{"compound": "bare InP(110)", "system": "band of the antisymmetric C-H stretch of CH3 bonded to N (the higher in wavenumber of 2 such; 2 modes per cell) at the reacting site after the step SiMe3(NMe2) → SiMe3* + NMe2*, 1.5 nm² cell", "method": "rev-vdW-DF2", "remark": "not checked against measurements; the product may have lower forms", "IR intensity per cell with the field normal to the surface [km/mol]": 5.1}
{"compound": "β-Si3N4(0001) surface terminated with 6.0 OH and 6.0 NH per nm²", "system": "band of the Si-O stretch of OH bonded to Si (4 modes per cell) at the reacting site before the step O-H* + Hf(NMe2)4 → O-Hf(NMe2)3* + HNMe2, 1.5 nm² supercell", "method": "PBEsol", "remark": "not checked against measurements; rough, from few k-points", "absolute IR intensity A per cell (E ∥ surface, both directions summed) [km/mol]": 650}
{"compound": "hydroxylated (101) face of α-cristobalite SiO2 with 4.9 OH nm⁻² present as single silanols", "system": "band of the bend of SiH bonded to two N and O (the lower in wavenumber of 2 such; one mode per cell) at the reacting site after the step O-SiMe3* + SiH(NMe2)3 → O-SiH(NMe2)2* + SiMe3(NMe2) (earlier: SiMe3(NMe2) binds at O-H and loses NMe2 as HNMe2), 1.6 nm² supercell", "method": "rev-vdW-DF2", "remark": "not checked against measurements; the product may have lower forms", "IR intensity per cell with the field normal to the surface [km/mol]": 24}
{"compound": "otherwise H-saturated Si(110) surface", "system": "band of the bend of SiH bonded to three Si (4 modes per cell) beside the reacting site before the step PH3(g) → PH2* + H* (at two bonded surface atoms (bare Si and bare Si)), 1.3 nm² supercell", "method": "PBEsol", "remark": "not checked against measurements", "IR intensity per cell with the field normal to the surface [km/mol]": 1.7}
{"compound": "bare Ru(0001)", "system": "band of the C-C stretch of CH3 bonded to C (the lower in wavenumber of 2 such; one mode per cell) at the reacting site after the step AlMe2(OiPr) → AlMe(OiPr)* + Me*, 1.0 nm² cell", "method": "PBEsol", "remark": "not checked against measurements; the product may have lower forms", "IR intensity per cell with the field normal to the surface [km/mol]": 3.7}
{"compound": "amorphous InGaZnO4 slab bearing 6.9 OH per square nanometer of surface", "system": "band of the bend of OH bonded to Ga and In (mixed with the antisymmetric deformation of SiH3 bonded to O; the higher in wavenumber of 2 such; 2 modes per cell) at the reacting site before the step O-H* + O-SiH3* → (O)2SiH2* + H2 (earlier: SiH3(NiPr2) binds at O-H and loses NiPr2 as HNiPr2), 1.2 nm² supercell", "method": "r2SCAN+rVV10", "remark": "not checked against measurements; one small patch, and a learned potential made the glass", "IR intensity per cell with the field normal to the surface [km/mol]": 12}
{"compound": "hydroxylated α-Al2O3(0001) with a bridging OH density of 15.3 nm⁻²", "system": "band of the rock of CH3 bonded to Al (the 2nd highest in wavenumber of 3 such; 4 modes per cell) at the reacting site after the step O-SiMe3* + Al2Me6 → O-Al2Me5* + SiMe4 (earlier: SiMe3(NMe2) binds at O-H and loses NMe2 as HNMe2), 1.4 nm² supercell", "method": "PBEsol", "remark": "not checked against measurements; the product may have lower forms", "IR intensity per cell with the field normal to the surface [km/mol]": 100}
{"compound": "hydroxylated monoclinic HfO2(-111), with 2.3 terminal OH and 2.3 bridging OH per nm²", "system": "band of the C-C stretch of CH bonded to two C and Ru (the lower in wavenumber of 2 such; one mode per cell) at the reacting site after the step O-H* + RuCp2 → O-Ru(C5H5)* + CpH, 1.3 nm² cell", "method": "PBEsol", "remark": "not checked against measurements; the product may have lower forms", "IR intensity per cell with the field normal to the surface [km/mol]": 7.5}